Relaxed structures from a DFT study of interstitial O near the interface of Al2O3 on 4H-SiC(0001)

They can include metastable forms and reference structures, such as a clean host or a free molecule. Learned potentials proposed many of the starting structures, and made any amorphous part.

A periodic cell (Al50C75H4O82Si75), relaxed in r2SCAN:
286
Lattice="11.0974 0 0 -0.4268 11.0892 0 0.2194 0.2714 24.2736" pbc="T T T"
C 8.171 0.778 0.102
C 7.334 3.739 0.081
C 10.324 3.061 0.211
C 6.479 6.64 0.2
C 0.431 8.188 0.204
C 5.583 9.6 0.175
C 0.051 0.075 0.289
Si 5.573 3.2 0.27
C 3.421 7.499 0.266
C 8.671 8.896 0.255
C 2.577 10.46 0.282
C 2.215 2.321 0.361
C 1.298 5.216 0.376
C 9.449 5.955 0.419
Si 4.733 6.167 0.713
Si 6.465 0.26 0.754
Si 8.586 2.5 0.758
Si 6.884 8.379 0.783
Si 8.991 10.666 0.849
Si 3.523 1.072 0.941
Si 0.46 1.823 0.884
Si 7.709 5.423 0.871
Si 1.7 6.997 0.863
Si 3.916 9.191 0.894
Si 0.866 9.879 0.882
Si 2.668 4.031 0.971
Si 10.703 4.72 1.043
Si 9.906 7.678 0.981
O 5.292 2.835 1.805
C 6.449 0.305 2.709
C 8.578 2.508 2.717
C 4.73 6.19 2.682
C 6.897 8.419 2.706
C 3.478 1.049 2.819
C 0.488 1.785 2.779
C 2.642 3.995 2.839
C 7.719 5.445 2.772
C 1.748 6.945 2.774
C 9.875 7.686 2.837
C 3.884 9.188 2.772
C 0.905 9.904 2.774
C 9.011 10.652 2.751
C 10.714 4.721 2.877
C 5.598 3.232 3.116
Si 5.175 7.925 3.345
Si 1.758 0.535 3.411
Si 9.863 1.289 3.388
Si 8.988 4.214 3.431
Si 6.019 5.013 3.442
Si 3.046 5.732 3.415
Si 8.153 7.183 3.398
Si 2.181 8.671 3.409
Si 10.289 9.422 3.415
Si 7.298 10.148 3.364
Si 4.335 10.9 3.415
Si 6.926 1.979 3.483
Si 0.914 3.495 3.454
Si 0.056 6.458 3.459
Si 3.86 2.75 3.576
C 1.754 0.532 5.309
C 9.866 1.284 5.296
C 0.905 3.494 5.336
C 8.997 4.223 5.325
C 6.016 4.982 5.331
C 3.04 5.716 5.317
C 0.052 6.453 5.337
C 8.151 7.185 5.297
C 5.168 7.924 5.266
C 2.182 8.667 5.306
C 10.29 9.418 5.305
C 7.299 10.14 5.275
C 4.321 10.892 5.312
C 6.901 1.988 5.362
C 3.855 2.745 5.423
Si 6.456 0.27 5.95
Si 0.477 1.764 5.94
Si 7.727 5.468 5.945
Si 4.742 6.213 5.946
Si 1.76 6.945 5.95
Si 9.859 7.69 5.93
Si 6.871 8.418 5.917
Si 3.893 9.159 5.926
Si 0.901 9.896 5.934
Si 9.004 10.646 5.919
Si 3.452 1.012 5.97
Si 8.59 2.502 5.965
Si 5.602 3.242 5.962
Si 2.598 3.998 5.982
Si 10.712 4.724 5.95
C 6.442 0.273 7.828
C 3.459 1.019 7.844
C 0.48 1.764 7.827
C 8.58 2.508 7.846
C 5.61 3.255 7.841
C 10.716 4.724 7.836
C 7.736 5.474 7.824
C 4.744 6.212 7.833
C 1.756 6.938 7.836
C 9.86 7.694 7.809
C 6.867 8.42 7.811
C 3.887 9.158 7.826
C 0.906 9.891 7.821
C 9.003 10.647 7.807
C 2.606 3.996 7.857
Si 8.574 8.92 8.445
Si 10.72 11.12 8.442
Si 8.14 0.775 8.456
Si 5.174 1.522 8.451
Si 2.189 2.261 8.468
Si 10.288 2.991 8.458
Si 7.314 3.766 8.479
Si 4.323 4.486 8.466
Si 1.324 5.217 8.479
Si 9.439 5.975 8.457
Si 6.457 6.696 8.471
Si 3.461 7.437 8.47
Si 0.47 8.165 8.458
Si 5.592 9.642 8.477
Si 2.607 10.392 8.472
C 5.175 1.54 10.319
C 10.274 2.979 10.339
C 9.456 5.993 10.328
C 8.569 8.929 10.325
C 10.724 11.107 10.326
C 8.117 0.772 10.35
C 2.195 2.269 10.377
C 7.321 3.788 10.391
C 4.325 4.479 10.358
C 1.326 5.199 10.379
C 6.464 6.692 10.359
C 3.452 7.432 10.369
C 0.479 8.154 10.353
C 5.581 9.64 10.382
C 2.607 10.408 10.375
Si 0.473 1.75 10.921
Si 8.553 2.494 10.913
Si 5.619 3.258 10.942
Si 8.995 10.647 10.921
Si 6.403 0.282 10.995
Si 3.486 1.053 10.975
Si 2.619 3.995 10.965
Si 10.691 4.722 10.958
Si 7.787 5.531 11.05
Si 4.76 6.21 10.967
Si 1.746 6.912 10.981
Si 9.855 7.715 10.971
Si 6.872 8.412 11.012
Si 3.873 9.151 10.978
Si 0.902 9.873 10.961
H 0.501 1.694 12.396
O 10.593 4.677 12.541
H 4.727 6.189 12.459
O 6.179 0.331 12.625
O 8.429 2.438 12.573
O 5.603 3.193 12.613
O 2.765 4.013 12.645
O 1.827 6.868 12.645
O 9.748 7.897 12.625
O 6.912 8.28 12.611
O 3.748 9.243 12.632
O 0.879 9.68 12.607
O 9.074 10.736 12.555
O 3.629 1.144 12.652
O 8.016 5.691 12.683
Al 4.247 10.823 13.486
Al 3.998 2.902 13.58
Al 8.124 7.436 13.568
Al 9.348 4.139 13.663
Al 2.004 8.493 13.686
Al 10.176 9.449 13.696
Al 9.567 1.066 13.752
Al 6.904 2.375 13.767
Al 2.551 5.442 13.931
O 10.321 2.646 14.136
O 10.497 11.147 14.403
O 7.965 1.039 14.611
O 5.141 1.959 14.645
O 7.738 3.782 14.601
O 8.703 8.927 14.619
O 2.711 10.164 14.604
O 3.933 4.412 14.731
O 2.878 7.105 14.732
O 0.466 8.757 14.782
O 2.049 1.732 14.864
Al 1.11 11.104 14.868
Al 0.704 2.839 15.048
O 1.261 4.584 14.961
O 9.757 5.269 15.042
O 5.155 10.465 15.137
O 7.612 6.84 15.239
Al 7.931 5.158 15.729
Al 6.686 11.189 15.777
Al 0.129 5.525 15.974
Al 3.823 9.633 16.068
Al 8.144 8.402 16.217
Al 4.744 1.399 16.254
Al 4.445 4.424 16.414
Al 2.844 7.185 16.489
O 10.96 2.415 16.625
O 0.981 6.909 16.64
Al 0.374 8.635 16.606
O 0.594 10.712 16.605
O 6.238 4.412 16.749
O 4.536 8.024 16.811
O 6.404 1.394 16.89
O 2.315 8.905 16.857
O 7.367 10.026 16.897
O 3.468 11.144 17.019
O 4.064 2.803 17.133
O 9.701 8.466 17.149
O 8.889 5.087 17.306
O 3.259 5.56 17.263
Al 0.233 0.97 17.553
O 0.336 4.727 17.628
Al 6.852 2.966 17.673
Al 10.033 3.592 17.741
O 7.296 7.464 17.708
Al 1.919 10.475 17.851
O 8.529 2.642 18.07
Al 5.633 7.798 18.188
Al 8.667 6.512 18.339
O 1.844 1.138 18.368
Al 1.87 5.202 18.393
O 9.662 11.236 18.533
Al 3.286 2.145 18.573
O 0.577 9.105 18.602
Al 7.116 10.325 18.678
O 5.538 9.495 18.88
Al 9.898 9.11 18.974
O 10.626 2.634 19.222
O 2.377 3.586 19.177
O 6.161 3.483 19.33
O 4.613 1.195 19.448
Al 9.144 1.475 19.385
O 9.839 7.269 19.414
O 2.679 10.043 19.357
O 7.374 0.823 19.535
O 5.363 6.478 19.485
O 1.666 6.484 19.645
O 8.182 9.312 19.605
O 8.152 5.53 19.736
Al 4.303 10.479 19.672
Al 1.778 8.444 19.811
Al 6.488 5.143 19.899
Al 1.019 2.842 20.081
Al 5.902 2.077 20.426
O 3.391 8.163 20.571
Al 9.45 6.304 20.9
O 10.203 9.717 20.938
O 1.501 1.365 21.02
Al 4.424 6.912 21.019
O 9.611 1.176 21.189
O 0.72 4.186 21.169
Al 1.493 5.848 21.387
Al 8.518 9.191 21.4
O 4.511 10.344 21.439
Al 11.145 0.276 21.482
O 4.349 2.592 21.525
O 3.379 5.503 21.487
O 1.363 9.076 21.507
O 7.211 2.357 21.739
O 6.489 5.161 21.73
O 11.028 6.851 21.733
O 8.291 7.4 21.699
O 5.728 7.882 21.833
O 9.32 4.694 21.947
Al 3.019 9.334 22.031
O 7.265 10.363 21.957
Al 2.964 1.427 22.11
Al 8.249 0.95 22.358
Al 7.735 3.978 22.402
Al 3.796 4.088 22.502
Al 6.887 6.785 22.543
Al -0.003 8.526 22.529
Al 5.752 9.595 22.48
Al 10.89 4.192 22.719
O 2.718 10.942 23.023
O 0.376 0.352 23.136
O 2.549 2.798 23.15
O 3.514 8.037 23.109
O 9.367 9.145 23.111
H 5.262 1.258 23.23
O 1.268 5.25 23.207
H 9.727 6.27 23.604
C 5.354 1.652 24.241
C 4.454 4.747 24.251

A periodic cell (Al50C75H4O82Si75), relaxed in r2SCAN:
286
Lattice="11.0974 0 0 -0.4268 11.0892 0 0.2194 0.2714 24.2736" pbc="T T T"
C 8.155 0.786 0.118
C 10.309 3.074 0.22
C 7.305 3.729 0.218
C 4.263 4.434 0.163
C 3.355 7.548 0.168
C 0.389 8.216 0.191
C 5.553 9.624 0.17
C 0.024 0.089 0.285
C 5.156 1.52 0.318
C 6.447 6.628 0.256
C 8.637 8.902 0.252
C 2.551 10.493 0.258
C 2.189 2.342 0.368
C 1.271 5.238 0.367
C 9.437 5.968 0.43
Si 4.632 6.24 0.637
Si 6.463 0.257 0.799
Si 8.597 2.502 0.794
Si 5.602 3.274 0.843
Si 1.651 7.028 0.839
Si 6.853 8.387 0.792
Si 0.44 1.834 0.88
Si 7.718 5.417 0.928
Si 3.876 9.226 0.867
Si 0.84 9.9 0.871
Si 8.972 10.667 0.851
Si 3.468 1.083 0.975
Si 2.623 4.057 0.996
Si 9.875 7.693 0.985
Si 10.694 4.731 1.051
C 4.369 6.502 2.498
C 6.46 0.268 2.72
C 8.619 2.48 2.733
C 1.656 7.001 2.749
C 6.865 8.414 2.703
C 3.821 9.303 2.744
C 3.456 1.096 2.822
C 0.487 1.79 2.776
C 5.633 3.218 2.763
C 2.63 4.024 2.843
C 7.885 5.371 2.813
C 9.834 7.694 2.841
C 0.879 9.932 2.766
C 9.004 10.641 2.752
C 10.776 4.714 2.88
O 5.561 6.066 3.126
Si 5.091 8.033 3.309
Si 1.75 0.555 3.414
Si 9.875 1.264 3.397
Si 6.917 1.961 3.372
Si 9.104 4.17 3.447
Si 2.913 5.79 3.388
Si 8.129 7.157 3.413
Si 2.152 8.711 3.394
Si 10.276 9.421 3.414
Si 7.301 10.127 3.371
Si 4.315 10.947 3.404
Si 3.925 2.803 3.45
Si 0.939 3.486 3.461
Si 0.016 6.476 3.455
Si 6.319 4.732 3.552
C 5.157 7.926 5.231
C 1.765 0.533 5.306
C 9.883 1.265 5.299
C 6.904 1.981 5.287
C 3.923 2.758 5.332
C 0.934 3.481 5.338
C 9.05 4.199 5.336
C 3.056 5.722 5.279
C 0.06 6.447 5.334
C 8.152 7.166 5.309
C 2.183 8.671 5.292
C 10.296 9.41 5.305
C 7.311 10.124 5.276
C 4.327 10.889 5.296
C 6.099 4.888 5.385
Si 6.466 0.263 5.92
Si 3.475 1.025 5.932
Si 0.49 1.757 5.943
Si 8.602 2.482 5.942
Si 2.638 3.991 5.939
Si 4.782 6.186 5.884
Si 1.773 6.948 5.937
Si 9.865 7.682 5.932
Si 6.868 8.403 5.904
Si 3.894 9.155 5.914
Si 0.908 9.896 5.93
Si 9.013 10.631 5.922
Si 5.638 3.199 5.979
Si 10.748 4.713 5.958
Si 7.779 5.439 5.975
C 6.455 0.267 7.807
C 3.475 1.022 7.816
C 0.492 1.755 7.827
C 8.587 2.491 7.83
C 5.627 3.225 7.848
C 2.633 3.984 7.825
C 10.739 4.714 7.839
C 7.767 5.459 7.842
C 4.767 6.194 7.793
C 1.773 6.93 7.824
C 9.874 7.684 7.81
C 6.874 8.407 7.802
C 3.897 9.153 7.813
C 0.916 9.884 7.816
C 9.014 10.634 7.808
Si 8.149 0.762 8.449
Si 5.186 1.504 8.45
Si 4.344 4.472 8.446
Si 3.482 7.424 8.447
Si 8.583 8.907 8.441
Si 10.73 11.111 8.441
Si 2.205 2.256 8.453
Si 10.299 2.98 8.452
Si 7.331 3.748 8.479
Si 1.349 5.205 8.465
Si 9.463 5.966 8.466
Si 6.473 6.682 8.459
Si 0.485 8.158 8.453
Si 5.604 9.634 8.462
Si 2.618 10.39 8.455
C 8.124 0.76 10.344
C 5.184 1.525 10.317
C 10.281 2.969 10.336
C 4.339 4.469 10.342
C 9.473 5.984 10.334
C 6.477 6.679 10.35
C 0.493 8.145 10.35
C 8.579 8.917 10.322
C 10.733 11.098 10.325
C 2.208 2.262 10.365
C 7.334 3.775 10.39
C 1.343 5.189 10.368
C 3.468 7.421 10.351
C 5.591 9.63 10.37
C 2.617 10.404 10.363
Si 0.485 1.742 10.915
Si 8.562 2.48 10.912
Si 5.63 3.246 10.934
Si 9.002 10.637 10.917
Si 6.411 0.268 10.994
Si 3.495 1.045 10.972
Si 2.635 3.987 10.955
Si 10.707 4.712 10.957
Si 7.801 5.52 11.047
Si 4.773 6.199 10.955
Si 1.763 6.903 10.97
Si 9.867 7.707 10.973
Si 6.88 8.401 11.003
Si 3.883 9.143 10.965
Si 0.913 9.865 10.957
H 0.518 1.692 12.39
H 4.736 6.176 12.447
O 10.608 4.669 12.541
O 6.18 0.312 12.623
O 8.431 2.42 12.572
O 5.611 3.187 12.607
O 2.776 4.008 12.637
O 1.841 6.86 12.636
O 9.753 7.894 12.627
O 6.915 8.265 12.602
O 3.75 9.236 12.62
O 0.888 9.675 12.603
O 9.072 10.728 12.552
O 3.634 1.14 12.651
O 8.029 5.68 12.682
Al 4.247 10.81 13.482
Al 4.01 2.906 13.573
Al 8.124 7.429 13.57
Al 9.559 1.066 13.748
Al 9.355 4.146 13.664
Al 2.003 8.489 13.684
Al 10.165 9.447 13.698
Al 6.907 2.377 13.771
Al 2.549 5.439 13.929
O 10.319 2.644 14.133
O 10.487 11.143 14.402
O 7.959 1.038 14.616
O 5.143 1.967 14.65
O 7.74 3.783 14.6
O 8.696 8.917 14.622
O 2.709 10.153 14.604
O 3.932 4.414 14.73
O 2.867 7.103 14.737
O 0.463 8.764 14.785
O 2.038 1.716 14.876
Al 1.098 11.088 14.87
O 1.261 4.579 14.963
Al 0.699 2.832 15.051
O 9.757 5.264 15.054
O 5.147 10.464 15.14
O 7.606 6.834 15.242
Al 7.926 5.153 15.736
Al 6.674 11.194 15.783
Al 0.132 5.521 15.98
Al 3.817 9.632 16.074
Al 8.131 8.397 16.224
Al 4.731 1.406 16.257
Al 4.434 4.426 16.417
Al 2.834 7.187 16.495
O 10.942 2.418 16.626
O 0.972 6.912 16.647
Al 0.36 8.638 16.613
O 0.577 10.707 16.611
O 6.225 4.406 16.755
O 4.523 8.02 16.825
O 6.389 1.396 16.902
O 2.307 8.909 16.869
O 7.357 10.028 16.9
O 3.462 11.145 17.025
O 4.043 2.808 17.137
O 9.686 8.472 17.155
O 8.872 5.085 17.32
O 3.246 5.559 17.273
Al 0.214 0.972 17.554
O 0.331 4.727 17.636
Al 6.834 2.969 17.695
Al 10.02 3.595 17.745
O 7.272 7.459 17.718
Al 1.906 10.486 17.852
O 8.513 2.644 18.078
Al 5.611 7.797 18.213
O 1.827 1.147 18.36
Al 1.861 5.204 18.411
Al 8.626 6.495 18.364
O 9.641 11.246 18.538
Al 3.263 2.156 18.579
O 0.557 9.09 18.604
Al 7.102 10.335 18.68
O 5.52 9.509 18.876
Al 9.876 9.094 18.98
O 10.611 2.64 19.226
O 2.364 3.594 19.206
Al 9.13 1.485 19.394
O 6.147 3.482 19.358
O 9.801 7.259 19.429
O 2.648 10.076 19.372
O 7.351 0.834 19.55
O 4.587 1.22 19.464
O 5.347 6.485 19.532
O 8.159 9.314 19.608
O 1.671 6.466 19.684
Al 4.284 10.5 19.654
O 8.117 5.521 19.768
Al 1.76 8.442 19.805
Al 6.456 5.136 19.956
Al 0.991 2.866 20.101
Al 5.905 2.065 20.45
O 3.387 8.184 20.528
Al 9.407 6.299 20.928
O 10.173 9.722 20.94
O 1.489 1.393 21.029
Al 4.386 6.934 21.061
O 9.595 1.185 21.194
O 0.655 4.204 21.179
Al 1.477 5.838 21.429
Al 8.489 9.196 21.405
O 4.503 10.366 21.421
Al 11.13 0.283 21.477
O 1.331 9.099 21.48
O 4.401 2.582 21.593
O 3.4 5.504 21.605
O 10.993 6.858 21.74
O 8.242 7.406 21.709
O 7.184 2.349 21.794
O 6.431 5.152 21.793
O 5.684 7.886 21.902
O 9.232 4.698 22.019
Al 2.985 9.403 21.973
O 7.246 10.376 21.958
Al 2.957 1.478 22.108
Al 8.243 0.954 22.378
Al 7.643 3.963 22.524
Al -0.03 8.543 22.517
Al 5.729 9.623 22.481
Al 3.92 4.084 22.605
Al 6.861 6.789 22.59
Al 10.828 4.209 22.732
O 3.39 8.09 23.039
O 2.713 11 23.004
O 0.348 0.359 23.133
O 9.334 9.153 23.109
O 2.575 2.845 23.165
O 1.213 5.264 23.213
H 5.351 1.787 23.497
H 9.716 6.288 23.616

A periodic cell (Al50C75H4O82Si75, charge +1, net moment 1 μB), relaxed in r2SCAN:
286
Lattice="11.0974 0 0 -0.4268 11.0892 0 0.2194 0.2714 24.2736" pbc="T T T"
C 4.292 4.339 0.009
C 8.18 0.76 0.115
C 6.51 6.61 0.134
C 5.588 9.59 0.15
C 10.33 3.043 0.214
C 7.322 3.704 0.197
C 0.436 8.161 0.204
C 2.584 10.434 0.239
C 0.059 0.056 0.272
C 5.182 1.471 0.3
Si 4.714 6.136 0.266
C 8.675 8.87 0.252
C 2.221 2.31 0.36
C 1.296 5.194 0.363
C 9.459 5.936 0.43
Si 6.489 0.22 0.795
Si 8.612 2.482 0.785
Si 5.615 3.232 0.799
Si 1.743 6.97 0.834
Si 6.877 8.35 0.77
Si 3.927 9.118 0.825
Si 9 10.64 0.85
Si 0.469 1.809 0.881
Si 7.722 5.402 0.886
Si 0.88 9.847 0.871
Si 3.498 1.029 0.958
Si 2.678 4.04 0.976
Si 9.916 7.654 0.988
Si 10.712 4.699 1.052
O 4.249 6.317 1.793
C 6.467 0.258 2.717
C 8.6 2.489 2.722
C 5.596 3.248 2.729
C 6.894 8.397 2.712
C 3.891 9.135 2.739
C 3.472 1.023 2.809
C 0.495 1.772 2.775
C 2.64 4.01 2.842
C 7.727 5.438 2.785
C 1.763 6.928 2.78
C 9.877 7.673 2.843
C 0.919 9.889 2.766
C 9.026 10.635 2.75
C 10.724 4.708 2.884
C 4.739 6.206 3.106
Si 1.76 0.522 3.415
Si 9.871 1.271 3.394
Si 6.889 1.994 3.356
Si 3.917 2.758 3.437
Si 9.002 4.203 3.433
Si 8.155 7.168 3.416
Si 2.192 8.646 3.414
Si 10.302 9.406 3.418
Si 7.32 10.126 3.375
Si 4.339 10.862 3.392
Si 0.923 3.48 3.459
Si 6.053 4.93 3.464
Si 0.063 6.45 3.463
Si 5.206 7.966 3.486
Si 3.001 5.713 3.57
C 1.758 0.526 5.306
C 9.868 1.275 5.296
C 6.876 2.004 5.273
C 3.899 2.753 5.326
C 0.911 3.479 5.34
C 9.004 4.22 5.322
C 6.027 4.962 5.345
C 0.051 6.448 5.344
C 8.15 7.185 5.313
C 2.192 8.655 5.316
C 10.299 9.412 5.308
C 7.311 10.134 5.281
C 4.32 10.875 5.291
C 3.001 5.701 5.422
C 5.183 7.952 5.362
Si 6.455 0.277 5.916
Si 3.467 1.021 5.933
Si 0.477 1.755 5.945
Si 8.576 2.497 5.933
Si 5.609 3.237 5.95
Si 9.861 7.687 5.942
Si 0.909 9.892 5.943
Si 9.012 10.64 5.927
Si 2.606 3.97 5.99
Si 10.718 4.716 5.956
Si 7.733 5.462 5.957
Si 4.74 6.207 5.977
Si 1.742 6.946 5.996
Si 6.887 8.426 5.965
Si 3.889 9.166 5.965
C 6.446 0.275 7.805
C 3.466 1.022 7.819
C 0.483 1.756 7.829
C 8.573 2.499 7.822
C 5.612 3.245 7.831
C 10.721 4.717 7.838
C 7.742 5.47 7.832
C 9.867 7.691 7.82
C 6.882 8.42 7.843
C 3.886 9.161 7.85
C 0.91 9.887 7.828
C 9.009 10.64 7.812
C 2.616 3.97 7.862
C 4.752 6.205 7.855
C 1.754 6.939 7.868
Si 5.176 1.518 8.447
Si 8.14 0.772 8.452
Si 2.192 2.25 8.476
Si 10.284 2.984 8.453
Si 7.314 3.759 8.477
Si 4.328 4.474 8.475
Si 1.33 5.206 8.486
Si 9.444 5.973 8.467
Si 6.464 6.692 8.492
Si 3.463 7.436 8.492
Si 0.47 8.167 8.482
Si 8.583 8.919 8.468
Si 5.597 9.647 8.486
Si 2.608 10.399 8.479
Si 10.722 11.117 8.451
C 8.118 0.767 10.346
C 5.177 1.534 10.316
C 10.272 2.973 10.334
C 9.461 5.991 10.334
C 8.577 8.926 10.341
C 10.728 11.104 10.332
C 2.198 2.26 10.38
C 7.322 3.783 10.387
C 4.329 4.472 10.364
C 1.332 5.192 10.383
C 6.47 6.687 10.373
C 3.458 7.428 10.385
C 0.483 8.153 10.371
C 5.586 9.639 10.387
C 2.609 10.41 10.38
Si 0.475 1.746 10.927
Si 8.554 2.488 10.916
Si 5.623 3.25 10.949
Si 8.999 10.645 10.931
Si 6.407 0.278 11.003
Si 3.49 1.049 10.986
Si 2.624 3.986 10.974
Si 10.697 4.714 10.961
Si 4.766 6.201 10.983
Si 1.752 6.905 10.994
Si 9.862 7.71 10.991
Si 6.878 8.409 11.024
Si 3.878 9.15 10.99
Si 0.907 9.872 10.977
Si 7.795 5.524 11.06
H 0.499 1.699 12.4
O 10.598 4.674 12.542
H 4.733 6.174 12.473
O 6.18 0.326 12.629
O 8.427 2.435 12.572
O 5.605 3.189 12.616
O 9.753 7.893 12.64
O 6.913 8.276 12.621
O 3.75 9.247 12.64
O 0.887 9.682 12.62
O 9.075 10.74 12.562
O 3.633 1.141 12.659
O 2.765 4.008 12.65
O 8.025 5.684 12.69
O 1.831 6.862 12.655
Al 4.25 10.825 13.5
Al 3.996 2.902 13.593
Al 8.127 7.437 13.582
Al 9.352 4.149 13.67
Al 2.007 8.493 13.703
Al 10.178 9.45 13.714
Al 9.57 1.07 13.76
Al 6.907 2.381 13.776
Al 2.553 5.445 13.941
O 10.324 2.652 14.131
O 10.501 11.149 14.41
O 7.966 1.045 14.614
O 7.742 3.786 14.605
O 8.702 8.928 14.626
O 2.714 10.163 14.623
O 5.143 1.959 14.652
O 3.937 4.419 14.732
O 2.877 7.112 14.743
O 0.47 8.757 14.795
O 2.053 1.739 14.864
Al 1.114 11.111 14.875
Al 0.705 2.846 15.047
O 1.263 4.591 14.965
O 9.761 5.277 15.047
O 7.609 6.842 15.246
O 5.153 10.473 15.152
Al 7.928 5.16 15.736
Al 6.69 11.195 15.78
Al 0.133 5.532 15.98
Al 3.829 9.632 16.087
Al 8.14 8.404 16.224
Al 4.748 1.397 16.263
Al 4.449 4.43 16.416
Al 2.851 7.188 16.501
O 10.949 2.423 16.618
Al 0.376 8.639 16.618
O 0.6 10.72 16.612
O 0.988 6.913 16.657
O 6.24 4.416 16.755
O 4.542 8.016 16.812
O 6.407 1.395 16.9
O 2.328 8.91 16.899
O 7.379 10.035 16.895
O 3.477 11.141 17.049
O 4.062 2.81 17.125
O 9.698 8.469 17.15
O 8.889 5.088 17.31
O 3.262 5.561 17.273
Al 0.225 0.982 17.547
O 0.34 4.726 17.632
Al 6.851 2.97 17.678
Al 10.028 3.598 17.737
O 7.294 7.467 17.718
Al 1.91 10.498 17.872
O 8.527 2.641 18.07
Al 5.627 7.794 18.2
Al 8.662 6.51 18.344
O 1.833 1.174 18.359
Al 1.871 5.198 18.398
O 9.66 11.246 18.537
Al 3.286 2.163 18.567
O 0.569 9.1 18.586
Al 7.117 10.338 18.668
O 5.535 9.515 18.848
Al 9.889 9.108 18.964
O 10.62 2.642 19.221
O 2.386 3.598 19.203
O 6.173 3.471 19.346
O 4.624 1.221 19.418
Al 9.147 1.488 19.387
O 9.843 7.265 19.413
O 2.62 10.14 19.431
O 5.376 6.47 19.506
O 7.37 0.833 19.552
O 8.178 9.323 19.596
Al 4.292 10.506 19.607
O 8.158 5.519 19.744
O 1.667 6.454 19.677
Al 1.757 8.408 19.763
Al 6.493 5.127 19.916
Al 1.012 2.845 20.077
Al 5.939 2.036 20.414
O 3.429 8.189 20.39
Al 9.446 6.285 20.895
O 10.196 9.728 20.935
O 1.49 1.37 21.019
Al 4.38 6.931 21.005
O 9.61 1.188 21.199
O 0.685 4.176 21.178
Al 1.492 5.818 21.415
O 1.338 9.03 21.439
Al 8.525 9.204 21.385
O 4.533 10.368 21.382
Al 11.139 0.281 21.47
O 4.384 2.522 21.554
O 3.407 5.488 21.565
O 8.292 7.42 21.645
O 11.01 6.816 21.748
O 7.187 2.334 21.79
O 6.478 5.148 21.75
Al 2.995 9.418 21.849
O 5.684 7.871 21.87
O 9.253 4.684 22.008
O 7.274 10.363 21.956
Al 2.955 1.428 22.091
Al 8.253 0.948 22.369
Al 5.748 9.612 22.445
Al 3.891 4.013 22.516
Al 7.66 3.952 22.498
Al 6.919 6.789 22.481
Al 0.005 8.499 22.515
Al 10.847 4.185 22.719
O 3.337 8.079 22.89
O 2.73 10.948 22.987
O 0.384 0.326 23.131
O 9.368 9.117 23.113
O 2.561 2.787 23.156
O 1.242 5.235 23.217
H 5.368 1.738 23.479
H 9.729 6.259 23.615
C 3.613 7.76 24.237
